First-principles data

Sr2MgIn3 (Fmmm) was studied in r²SCAN, where its CIELAB lightness L* equals 80, its color coordinate a* equals 2, its CIE b* equals 4 and its C*_ab equals 5. Within r²SCAN, hexagonal HfZrSbAs (P63mc) is found to have a CIELAB lightness L* of 73, a color coordinate a* of 0.00, a CIE b* of 0.00 and a C*_ab of 0.00. orthorhombic Y2Mn5B4 (Fmmm) was studied in r²SCAN, where its CIELAB lightness L* equals 73, its color coordinate a* equals 0.00, its CIE b* equals 2 and its C*_ab equals 2. Within r²SCAN, TbAu2Si2 (I4/mmm) is found to have a CIELAB lightness L* of 76, a color coordinate a* of -1, a CIE b* of -1 and a C*_ab of 1.